Simulation summary

DFT-r2SCAN run on Ti₂ZrN₄ in Pnma finished: computed min. direct gap = 0.36 eV